Calculated properties

According to rev-vdW-DF2, an ordered monolayer of the phosphonic acid C10H6F17O3P (R-PO(OH)2 → RPO3H* + H*, R = 1H,1H,2H,2H-perfluorodecyl, H* on a surface anion) on bare (1-102)-oriented α-Al2O3 substrate (Γ = 2.05 molecules nm⁻², 1/cell) has a number of gauche dihedrals in the tail chains of 0 per cell, an avg. no. of bonds to substrate of 2 per molecule and an average O–Al bond length (molecule–surface) of 1.83 Å.
At the transition-state theory on HSE06-D3(BJ)//r2SCAN+rVV10 level, the etch step (*N)2(*NH)SiH + HF(g) → (*N)2SiHF···*NH2 (HF adding across the Si-N back bond (to *NH)) on β-Si3N4(0001) with 6.0 Si-H and 6.0 NH per nm² (in-plane cell area of 1.50 nm²) (remark: r2SCAN+rVV10 missed its lab check on barriers) shows a log10 of the forward rate per vacant site (s⁻¹) from the gas at a reactant partial pressure of 1 Torr and 25 °C of -10.4, a log10 of the forward rate per vacant site (s⁻¹) from the gas at a reactant partial pressure of 1 Torr and 250 °C of -5.0, a log10 of the forward rate per vacant site (s⁻¹) from the gas at a reactant partial pressure of 1 Torr and 600 °C of -2.1, a log₁₀[k(25 °C)/s⁻¹] for reaction from the adsorbed complex of -7.6, a log₁₀[k(250 °C)/s⁻¹] for reaction from the adsorbed complex of 0.9 and a log₁₀[k(600 °C)/s⁻¹] for reaction from the adsorbed complex of 5.3.
According to r2SCAN+rVV10, the band of the symmetric Ru-C stretch of CH3 bonded to three Ru (3 modes per cell) at the reacting site after the step AlMe2* → AlMe* + Me* (earlier: AlMe3 monomer dissociates at its bond to Me) on clean Ru(0001) (simulation cell of 1.0 nm²) (remark: not checked against measurements; one Me had left the Al atom beforehand, which the equation doesn't show; the product may have lower forms) has a surface-normal component of the infrared intensity per cell of 1.0 km/mol.
According to binary-encounter-Bethe (BEB) theory on G0W0 levels//ωB97X-D3(BJ), gaseous SnBr3 (name: tin tribromide) (remark: not checked against measurements) has a rate coefficient for ionization by electron impact (Maxwell–Boltzmann distribution, k_BT_e = 2 eV) of 6e-16 m³/s, a rate coefficient for ionization by electron impact (Maxwell–Boltzmann distribution, k_BT_e = 3 eV) of 4.9e-15 m³/s, a rate coefficient for ionization by electron impact (Maxwell–Boltzmann distribution, k_BT_e = 5 eV) of 3e-14 m³/s and a rate coefficient for ionization by electron impact (Maxwell–Boltzmann distribution, k_BT_e = 10 eV) of 1.4e-13 m³/s.
According to PBEsol, a substitutional P atom adjacent to a substitutional Si atom (P_Ge–Si_Ge) in diamond-cubic Ge (Fd-3m) (at the measured lattice, charge +1, C3v symmetry, local vibrational mode: the highest of 3, shared by the defect's Si and P) has a vibrational wavenumber in the harmonic approximation using a cell with 64 sites and a single k point of 382 cm^-1.
At the r2SCAN + T-matrix and Boltzmann transport level, interstitial Mn in 3C-SiC (F-43m) (charge +2, 5 unpaired electrons, no free-carrier scattering, 1e20 defects/cm³) (remark: this method missed its lab check on dopants that give free carriers; the defect's scattering is probably a little low; leaves out scattering by the defect's spin or reorientation; may not be converged in the phonon mesh) shows a phonon thermal conductivity at 200 K of 328 W m-1 K-1, a phonon thermal conductivity at 400 K of 175 W m-1 K-1 and a phonon thermal conductivity at 600 K of 125 W m-1 K-1.
At the HSE06 level, vanadium on the Ga site in luzonite AlGa3As4 (P-43m) (alloy with ordered site occupancies) (remark: this method missed its lab check on levels) shows a zero-phonon line for hole capture in charge state -1 of 1.33 eV, a Franck–Condon shift for hole capture at charge -1 of 0.17 eV, a mean phonon energy ħω for hole capture at q = -1 of 25 meV, a S (Huang–Rhys, lower bound) for h⁺ capture at q = -1 of 6.8, a classical barrier for nonradiative hole capture in charge state -1 of 1.99 eV and a peak emission energy E_em for hole capture at charge -1 (if radiative) of 1.16 eV.
According to optB88-vdW//rev-vdW-DF2, the elementary step HBr* → Br* + H* on the (110) surface of tetragonal MoSi2 terminated by both Mo and Si (remark: the same calculation in rev-vdW-DF2 missed its lab check; the saddle is mainly another motion than the bond's breaking) has an activation barrier relative to the adsorbed reactant of 0.07 eV and a transition-state energy referenced to the vapor-phase reactant of -0.54 eV.
According to r2SCAN, an O atom (bonded to 3 In and 1 Ga; to 2 In and 1 Ga without the defect; 2.80 Å from the defect) at an O vacancy (charge 0; the missing O was bonded to 4 In; nearest metals In at 2.0 Å, In at 2.1 Å, In at 2.2 Å, In at 2.6 Å and Ga at 3.5 Å) in a-In–Ga–Zn–O with cation ratio In:Ga:Zn = 3:1:2 (remark: such values missed their lab check; a learned potential made the glass; includes a lasting rearrangement of the glass) has an electric quadrupole coupling constant C_Q of the O-17 nucleus of -3.16 MHz and an EFG asymmetry parameter η of 0.48.
At the ωB97X-D3(BJ) level, the gas-phase oxidative addition of H2S to RhCl(PF3) to form RhH(SH)Cl(PF3) shows a net atomic charge of Rh in the product from Hirshfeld population analysis of 0.31 e.
According to binary-encounter-Bethe (BEB) theory on G0W0 levels//ωB97X-D3(BJ), gaseous MgH(OEt) (name: ethoxohydridomagnesium) (remark: not checked against measurements) has an E(σ_max) for electron-impact ionization of 70 eV.
According to r2SCAN, substitutional S on a Cu site at the metastable Al-terminated θ-CuAl2(001)/Ta-terminated WC-type TaN(0001) coincidence interface (most open Cu site, solute density 1/1.08 nm⁻², coincidence cell 3:15, twist 15°, ε(TaN) = 0.1%, -3.7%) (remark: not checked against measurements; an idealized interface, with no sites tried inside the TaN; the clean interface may be only metastable) has a segregation energy from its most stable form, off the lattice sites beside an empty Cu site, in bulk CuAl2 (negative if bound) of -1.71 eV.
At the rev-vdW-DF2 level, the band of the bend of OH bonded to two Hf (the 3rd highest in wavenumber of 4 such; one mode per cell) at the reacting site before the step O-H* + HfCl4 → O-HfCl3* + HCl on amorphous HfO2 with 6.7 OH per nm² (1.2 nm² cell) (remark: such values missed their lab check in r2SCAN+rVV10; one small patch, and a learned potential made the glass) shows a harmonic frequency of 740 cm^-1.
According to HSE06, C on the Si site adjacent to a vacant O site (C_Si–Va_O) in alpha-quartz SiO2 (μ_tot(q = -2) = 0 μB, μ_tot(q = -3) = 1 μB, q = -2 in a metastable atomic configuration) (remark: it has rearranged away from the named sites; an unsure charge correction; such values missed their lab check) has a reorganisation energy λ for q = -2, starting at the q = -3 equilibrium geometry of 2.55 eV.
At the LAK on r2SCAN geometries level, an O atom (bonded to 2 In and 2 Zn; 3.76 Å from the defect) at an O vacancy holding two H (charge +2; as one H on metal and a hydroxyl; the missing O was bonded to 3 In; nearest metals In at 2.0 Å, In at 2.1 Å, In at 2.3 Å, Zn at 3.4 Å and In at 3.6 Å) in amorphous In-Zn oxide (In:Zn = 5:1) (remark: such values missed their lab check; a learned potential made the glass) shows an electric quadrupole coupling constant C_Q of the O-17 nucleus of 1.26 MHz.
According to ωB97M-V/C-PCM//B3LYP-D4, the aqueous oxidation of the Si-H bond of Si(OSiH3)(SiH3)2-H (a cluster model of silicon's native oxide) by H2O2 with NH3 (stepwise oxidation mechanism, with 3 additional explicit waters, etchant as a preformed complex at 1 M) (remark: this method missed its lab check; probably too high, as this functional overestimates saddles with a long O-O bond) has an activation free energy at 25 °C (largest rise from the reactants or any earlier minimum) of 83.8 kJ mol⁻¹ and a log10(k_Eyring/s⁻¹) per bond at 25 °C with 1 mol/L pre-associated etchant of -1.9.